Q: What does GGA-PBEsol give for Sr2PI (R-3m)?
A: The lowest Γ-point phonon frequency excluding acoustic modes (imaginary reported as negative) is 62.14 cm-1, the mean κ_lat (T = 300 K) is 1.794 W/m-K, the lattice thermal conductivity κ⊥ (normal to c) at room temperature is 2.067 W/m-K, the c-axis lattice thermal conductivity at room temperature is 1.247 W/m-K and the isotropic average of the lattice thermal conductivity tensor at room temperature in the absence of isotopic disorder is 1.796 W/m-K.

Task: estimate the GFN1-xTB (tight binding) result for rock-salt TiC (Fm-3m) (+3.38% shear strain between [110] and [001]).
Answer: E_strain 4.865 meV atom⁻¹ and shear stress 4.685 GPa

Q: What does PET-OMAD-S (machine-learned potential) give for GaGeHSr (P3m1)?
A: The bulk elastic modulus is 49 GPa.

Q: What does PET-OMAD-S (machine-learned potential) give for Al₂Si₂Sr (P3̄m1)?
A: The elastic constant C44 is 35.01 GPa, the isotropic Poisson ratio (VRH) is 0.246, the longitudinal sound speed in the polycrystalline material is 5.933 km s⁻¹, the polycrystalline shear wave velocity is 3.443 km s⁻¹ and the Debye temperature from elastic constants is 405.1 K.

Q: What does PET-OMat-S+D3(BJ) (machine-learned potential) give for ordered ZnS₀.₅Te₀.₅ (P3m1) (at 1 gigapascals)?
A: The mean κ_lat (T = 300 K) is 7.191 W/m-K, the lattice thermal conductivity κ⊥ (normal to c) at room temperature is 7.733 W/m-K, the c-axis lattice thermal conductivity at room temperature is 6.107 W/m-K and the isotropic average of the lattice thermal conductivity tensor at room temperature in the absence of isotopic disorder is 7.413 W/m-K.

Task: estimate the GGA-PBEsol result for ordered AgIn₀.₅Ga₀.₅Te₂ (I4̄).
Answer: bulk elastic modulus 47 GPa

Task: estimate the GGA-PBEsol result for wurtzite aluminium phosphide (P6₃mc).
Answer: polycrystalline shear modulus in the Voigt-Reuss-Hill approximation 44.04 GPa, modulus of elasticity (Hill average) 113.0 GPa, elastic constant C11 151.9 GPa, elastic constant C12 61.30 GPa, elastic constant C13 45.97 GPa and elastic constant C33 171.8 GPa

Q: What does PET-MAD-S 1.6 (machine-learned potential) give for GaLaRu (P4/nmm)?
A: The volume is 23 Å3/atom.

Q: What does SevenNet-0 (machine-learned potential) give for Al₃CoNiRu (P4mm)?
A: The volume is 12 Å3/atom.

Q: What does GW (G₀W₀@PBE) give for hexagonal lithium phosphide ((0001)-plane biaxial strain: +2%)?
A: The calculated minimum direct band gap is 2.977 eV.

Task: estimate the PET-OMAD-S (machine-learned potential) result for AsIrSe (P2₁3) (remark: without LO-TO splitting).
Answer: highest Γ-point phonon frequency 268 cm-1

Task: estimate the PBEsol+D3 result for LiPN2 (I-42d) (at 20 GPa).
Answer: hole effective mass mh* harmonically averaged over directions 1.242 mₑ